Computed values

pristine (100) face of TiN, ordered monolayer of the alcohol C8H18O (R-OH → RO* + ½ H2, R = octyl), areal density 4.48 nm⁻², 2-molecule supercell
functional: rev-vdW-DF2
remark: this kind of calculation missed its lab check; such changes were mostly too negative
change in work function on coating: 0.28 eV

bare tetragonal SrTiO3(001), SrO-ended, ordered monolayer of the thiol C10H5F17S (R-SH → RS* + H*, R = 1H,1H,2H,2H-perfluorodecyl, H* on a surface anion), areal density 1.65 nm⁻², 1-molecule supercell
functional: rev-vdW-DF2
remark: this kind of calculation missed its lab check; such changes were mostly too negative
change in work function on coating (the step in the vacuum level, with no band bending): 0.94 eV

bare NiAl(110), ordered monolayer of the alkyne C10H18 (R-C≡CH → RCC* + ½ H2, R = octyl), 4.33 molecules per nm², 1 per cell
functional: rev-vdW-DF2
remark: this kind of calculation missed its lab check; such changes were mostly too negative
change in work function on coating: -1.39 eV

clean Pt(111), ordered monolayer of the amine C4H11N (R-NH2 → RNH2*, R = butyl), areal density 4.28 nm⁻², 2-molecule supercell
functional: optB88-vdW on rev-vdW-DF2 geometries
remark: this kind of calculation missed its lab check; such changes were mostly too negative; noisy by about 0.05 eV
change in work function on coating: -3.41 eV

pristine (10-10) face of GaN, ordered monolayer of the carboxylic acid C12H24O3 (R-COOH → RCOO* + H*, R = 11-hydroxyundecyl, H* on a surface anion), areal density 3.04 nm⁻², 1-molecule supercell
functional: BEEF-vdW on rev-vdW-DF2 geometries
remark: this kind of calculation missed its lab check; such changes were mostly too negative
change in work function on coating (the step in the vacuum level, with no band bending): -0.97 eV

clean Ta(110), ordered monolayer of the phosphonic acid C6H7O3P (R-PO(OH)2 → RPO3* + H2, R = phenyl), areal density 4.35 nm⁻², 2-molecule supercell
functional: BEEF-vdW on rev-vdW-DF2 geometries
remark: this kind of calculation missed its lab check; such changes were mostly too negative
change in work function on coating: -2.16 eV

clean Ir(111), ordered monolayer of the phosphonic acid C12H11O3P (R-PO(OH)2 → RPO3H* + ½ H2, R = biphenyl-4-yl), areal density 3.93 nm⁻², 2-molecule supercell
functional: rev-vdW-DF2
remark: this kind of calculation missed its lab check; such changes were mostly too negative
change in work function on coating: -2.15 eV

bare anatase TiO2(101) slab, ordered monolayer of the carboxylic acid C12H25NO2 (R-COOH → RCOO* + H*, R = 11-aminoundecyl, H* on a surface anion), areal density 2.58 nm⁻², 1-molecule supercell
functional: r²SCAN+rVV10 on rev-vdW-DF2 geometries
remark: this kind of calculation missed its lab check; such changes were mostly too negative
change in work function on coating (the step in the vacuum level, with no band bending): -1.32 eV

bare Cu(100), ordered monolayer of the amine C10H6F17N (R-NH2 → RNH2*, R = 1H,1H,2H,2H-perfluorodecyl), 2.25 molecules per nm², 1 per cell
functional: BEEF-vdW on rev-vdW-DF2 geometries
remark: this kind of calculation missed its lab check; such changes were mostly too negative
change in work function on coating: -0.90 eV

clean Al(111), ordered monolayer of C6H6O (R-OH → RO* + ½ H2, R = phenyl), areal density 3.63 nm⁻², 1-molecule supercell
functional: rev-vdW-DF2
remark: this kind of calculation missed its lab check; such changes were mostly too negative; a thicker slab binds a little more weakly
change in work function on coating: 0.43 eV

uncovered (110) surface of SnO2 with the rutile structure, ordered monolayer of the alcohol C12H26O (R-OH → RO* + H*, R = dodecyl, H* on a surface anion), areal density 2.33 nm⁻², 1-molecule supercell
functional: r²SCAN+rVV10 on rev-vdW-DF2 geometries
remark: this kind of calculation missed its lab check; sensitive to the slab's thickness; such changes were mostly too negative
change in work function on coating (the step in the vacuum level, with no band bending): -1.27 eV

pristine (110) face of RuAl, ordered monolayer of the thiol C11H24OS (R-SH → RS* + ½ H2, R = 11-hydroxyundecyl), areal density 5.32 nm⁻², 2-molecule supercell
functional: r²SCAN+rVV10 on rev-vdW-DF2 geometries
remark: this kind of calculation missed its lab check; r2SCAN+rVV10's magnetism here may be an artefact; such changes were mostly too negative
change in work function on coating: -0.16 eV

ZrO2(001) (monoclinic, clean surface), ordered monolayer of the alcohol C18H38O (R-OH → RO* + H*, R = octadecyl, H* on a surface anion), areal density 2.48 nm⁻², 2-molecule supercell
functional: BEEF-vdW on rev-vdW-DF2 geometries
remark: this kind of calculation missed its lab check; such changes were mostly too negative; the surface may rebuild to a lower form
change in work function on coating (the step in the vacuum level, with no band bending): -1.08 eV

bare Rh(111), ordered monolayer of the phosphonic acid C12H24F3O3P (R-PO(OH)2 → RPO3H* + ½ H2, R = 12,12,12-trifluorododecyl), 4.6 molecules per nm², 2 per cell
functional: BEEF-vdW on rev-vdW-DF2 geometries
remark: this kind of calculation missed its lab check; such changes were mostly too negative
change in work function on coating: 0.06 eV

pristine (100) face of TiC, ordered monolayer of the thiol C4H10S (R-SH → RS* + ½ H2, R = butyl), areal density 4.29 nm⁻², 2-molecule supercell
functional: BEEF-vdW on rev-vdW-DF2 geometries
remark: this kind of calculation missed its lab check; such changes were mostly too negative
change in work function on coating: -1.88 eV

pristine (100) face of ZrN, ordered monolayer of the thiol C12H26S (R-SH → RS* + ½ H2, R = dodecyl), areal density 4.77 nm⁻², 1-molecule supercell
functional: rev-vdW-DF2
remark: this kind of calculation missed its lab check; such changes were mostly too negative
change in work function on coating: 0.88 eV

pristine (10-10) surface of wurtzite ZnO, ordered monolayer of the carboxylic acid C13H10O2 (R-COOH → RCOO* + H*, R = biphenyl-4-yl, H* on a surface anion), areal density 2.39 nm⁻², 2-molecule supercell
functional: rev-vdW-DF2
remark: this kind of calculation missed its lab check; such changes were mostly too negative
change in work function on coating (the step in the vacuum level, with no band bending): -0.89 eV

hydroxylated α-phase Al2O3 (1-102) bearing 4.1/nm² terminal OH and 4.1/nm² bridging OH, ordered monolayer of the aminosilane C12H29NSi (O-H* + R-SiMe2(NMe2) → O-SiMe2R* + HNMe2, R = octyl), areal density 2.05 nm⁻², 1-molecule supercell
functional: BEEF-vdW on rev-vdW-DF2 geometries
remark: this kind of calculation missed its lab check; such changes were mostly too negative
change in work function on coating (the step in the vacuum level, with no band bending): 0.19 eV

bare Ru(10-10), ordered monolayer of the phosphonic acid C8H19O3P (R-PO(OH)2 → RPO3H* + ½ H2, R = octyl), 3.49 molecules per nm², 2 per cell
functional: BEEF-vdW on rev-vdW-DF2 geometries
remark: this kind of calculation missed its lab check; such changes were mostly too negative
change in work function on coating: -1.09 eV

bare hexagonal La2O3(0001), ordered monolayer of the amine C10H6F17N (R-NH2 → RNH2*, R = 1H,1H,2H,2H-perfluorodecyl), areal density 3.74 nm⁻², 2-molecule supercell
functional: BEEF-vdW on rev-vdW-DF2 geometries
remark: this kind of calculation missed its lab check; such changes were mostly too negative
change in work function on coating (the step in the vacuum level, with no band bending): -0.33 eV

clean Ag(111), ordered monolayer of the carboxylic acid C7H6O2 (R-COOH → RCOO* + ½ H2, R = phenyl), areal density 4.63 nm⁻², 2-molecule supercell
functional: optB88-vdW on rev-vdW-DF2 geometries
remark: this kind of calculation missed its lab check; such changes were mostly too negative; noisy by about 0.05 eV
change in work function on coating: -0.75 eV

OH-terminated 4H-SiC(0001), one OH per outermost Si atom, ordered monolayer of the aminosilane C15H36N2Si (O-H* + R-SiMe2(NMe2) → O-SiMe2R* + HNMe2, R = 11-aminoundecyl), areal density 2.44 nm⁻², 1-molecule supercell
functional: optB88-vdW on rev-vdW-DF2 geometries
remark: this kind of calculation missed its lab check; on the hexagonally stacked one of this polytype's two terraces; such changes were mostly too negative; the uncoated slab has two close forms, which differ in work function
change in work function on coating (the step in the vacuum level, with no band bending): 0.60 eV

clean Au(111), ordered monolayer of the sulfonic acid C12H26O3S (R-SO3H → RSO3* + ½ H2, R = dodecyl), areal density 3.43 nm⁻², 1-molecule supercell
functional: BEEF-vdW on rev-vdW-DF2 geometries
remark: this kind of calculation missed its lab check; such changes were mostly too negative; without the herringbone reconstruction
change in work function on coating: 0.90 eV

uncovered β-Ga2O3 (010) surface, ordered monolayer of C6H6O (R-OH → RO* + H*, R = phenyl, H* on a surface anion), areal density 1.46 nm⁻², 1-molecule supercell
functional: BEEF-vdW on rev-vdW-DF2 geometries
remark: this kind of calculation missed its lab check; such changes were mostly too negative; includes a rearrangement of the surface
change in work function on coating (the step in the vacuum level, with no band bending): -0.13 eV

pristine (100) face of MgO, ordered monolayer of the phosphonic acid C10H6F17O3P (R-PO(OH)2 → RPO3H* + H*, R = 1H,1H,2H,2H-perfluorodecyl, H* on a surface anion), areal density 3.79 nm⁻², 2-molecule supercell
functional: rev-vdW-DF2
remark: this kind of calculation missed its lab check; such changes were mostly too negative; protons moved, so the layer isn't quite the equation's product; the molecules pull a cation off the surface, and may etch it
change in work function on coating (the step in the vacuum level, with no band bending): 1.59 eV

(111) face of Si with one Si–H bond per top-layer atom, ordered monolayer of the alkene C13H24 (Si-H* + R-CH=CH2 → Si-CH2CH2R*, R = undec-10-enyl), areal density 3.13 nm⁻², 2-molecule supercell
functional: r²SCAN+rVV10 on rev-vdW-DF2 geometries
remark: this kind of calculation missed its lab check; such changes were mostly too negative
change in work function on coating (the step in the vacuum level, with no band bending): -0.48 eV

bare CoSi2(111), ending in a Si-Co-Si trilayer, ordered monolayer of the amine C8H19N (R-NH2 → RNH2*, R = octyl), 5.47 molecules per nm², 2 per cell
functional: optB88-vdW on rev-vdW-DF2 geometries
remark: this kind of calculation missed its lab check; such changes were mostly too negative; noisy by about 0.05 eV; not every molecule is bonded to the surface
change in work function on coating: -2.69 eV

bare monoclinic HfO2(001), ordered monolayer of the carboxylic acid C7HF5O2 (R-COOH → RCOO* + H*, R = pentafluorophenyl, H* on a surface anion), 1.9 molecules per nm², 1 per cell
functional: optB88-vdW on rev-vdW-DF2 geometries
remark: this kind of calculation missed its lab check; such changes were mostly too negative; the surface may rebuild to a lower form; the reference surface relaxed to a lower form
change in work function on coating (the step in the vacuum level, with no band bending): -0.96 eV

(0001)-oriented β-Si3N4 functionalized with OH (6.0 nm⁻²) and NH (6.0 nm⁻²), ordered monolayer of the aminosilane C15H36N2Si (O-H* + R-SiMe2(NMe2) → O-SiMe2R* + HNMe2, R = 11-aminoundecyl), areal density 2 nm⁻², 1-molecule supercell
functional: optB88-vdW on rev-vdW-DF2 geometries
remark: this kind of calculation missed its lab check; such changes were mostly too negative
change in work function on coating (the step in the vacuum level, with no band bending): -0.61 eV

clean Ni(111), ordered monolayer of the alkyne C20H38 (R-C≡CH → RCC* + ½ H2, R = octadecyl), areal density 4.81 nm⁻², 1-molecule supercell
functional: BEEF-vdW on rev-vdW-DF2 geometries
remark: this kind of calculation missed its lab check; such changes were mostly too negative
change in work function on coating: -1.30 eV

uncovered (110) surface of GeO2 with the rutile structure, ordered monolayer of the amine C4H11N (R-NH2 → RNH2*, R = butyl), areal density 3.74 nm⁻², 2-molecule supercell
functional: r²SCAN+rVV10 on rev-vdW-DF2 geometries
remark: this kind of calculation missed its lab check; sensitive to the slab's thickness; such changes were mostly too negative
change in work function on coating (the step in the vacuum level, with no band bending): -3.32 eV

clean Nb(110), ordered monolayer of the thiol C18H38S (R-SH → RS* + ½ H2, R = octadecyl), areal density 4.34 nm⁻², 1-molecule supercell
functional: rev-vdW-DF2
remark: this kind of calculation missed its lab check; such changes were mostly too negative
change in work function on coating: -2.13 eV